rev-vdW-DF2 predicts that H2O2 on Ir(111) at an initial Cp coverage of 1.9 nm⁻² (surface cell area 1.61 nm²) (remark: the layer has a lower arrangement that the search missed) has a q_Bader(ads) of -0.06 e, a work-function difference between the surface with and without the adsorbate of 0.17 eV and a highest-frequency harmonic mode of the adsorbate of 3355 1/cm.

HSEsol gives Y on Hf's site next to interstitial H in monoclinic HfO2 (space group P21/c) (in its lowest form at each charge) (remark: not checked against measurements) a V_rel (q = 0) of 6.6 Å3, a strain derivative of the formation energy in charge state 0 under tensile biaxial strain in the (001) plane of -161 meV/% and a strain derivative of the defect formation energy under uniaxial tension along [100], charge state 0 of -48 meV/%.

hybrid DFT (HSE06) predicts that Bi on Mo's site in 2H-MoTe2 (space group P63/mmc) (remark: this method missed its lab check) has a max. stable charge state q of 1 e and a q_min (lowest stable charge state) of -2 e.

rev-vdW-DF2 gives Br at one Si site 0.3 Å deep in the Si-terminated C49-TiSi2(021) slab (a < c < b setting, Br displaced off-site) (remark: the real surface would probably be partly covered by its own adatoms) a vertical position of Br above the clean surface's outermost atoms of 0.79 Å, a distance of Br from the ideal lattice position of 1.69 Å, a shortest d(Br–Si) of 2.49 Å, a shortest d(Br–Ti) of 2.82 Å, a Bader effective charge of Br of -0.59 e and a Δr_max (host atoms) of 0.23 Å.

DD-r²SCAN gives a pair made of a fluorine atom occupying an oxygen lattice site and an aluminum atom occupying a silicon lattice site in quartz (SiO2) (space group P3_221, #154) (charge-state-specific ground-state geometry) (remark: the pair may not be bound; not checked against measurements) a relaxation volume of the defect with charge -2, electron chemical potential at the VBM of 11.6 Å3, a defect relaxation volume in charge state -2 at E_F = E_CBM of -29.7 Å3, a formation energy shift per percent of tensile biaxial (001) strain, q = -2, at E_F = E_V of -56 meV/%, a strain derivative of the defect formation energy for uniaxial stress along [100] (tensile strain positive), charge state -2, E_F at the VBM, minimum over defect orientations of -48 meV/% and a maximum strain derivative of the defect formation energy over orientations, uniaxial tension along [100], charge state -2, Fermi level at the VBM of -1 meV/%.

PBEsol on HSE06 geometries predicts that Mg on Al's site next to Zr on Al's site in alpha-Al2O3 (space group R-3c) (charge +1, spin 1/2, about C1 symmetry, nucleus: Mg with 6 O at 1.89 to 2.37 Å, part of the defect, 2.37 Å from the atom with the most spin) (remark: the isotropic part lacks core polarization) has a ²⁵Mg Fermi contact term a_iso of 1.07 MHz and a ²⁵Mg axial hyperfine parameter b (A∥ = a + 2b) of -0.29 MHz.

r²SCAN+rVV10 gives the reaction Al-O + NH3 → Al-NH2 + H-O of one molecule with one Al-O bond in non-crystalline Al3O3N (O bound to 3 Al is displaced from Al with 3 O and 2 N ligands, at a single representative 1.98 Å bond forming Al–O–Al angles of 88° and 123°) (remark: barely checked against measurements; a learned potential made the glass; other bonds change too; probably about 0.2 eV too low, to judge by coupled cluster on molecules; the search is unsure in glasses with a metal; next to no barrier is left with zero-point energy) an E_TS − E(lowest state of the molecule beside the bond) of 0.05 eV.

TASK gives an As vacancy near the interface of HfO2 on Ga-terminated GaAs(001) (7.6 Å into the GaAs from interface 1, the upper cation-terminated (001) face of GaAs against HfO2, at a site bonded to 4 Ga) (remark: one site in one model; one charge is only metastable; the same calculation in HSE06 missed its lab check) an energy of the +3/+2 transition level relative to the valence-band edge of GaAs of -0.20 eV, an energy of the +3/+1 transition level relative to the valence-band edge of GaAs of -0.47 eV and an energy of the +2/+1 transition level relative to the valence-band edge of GaAs of -0.74 eV.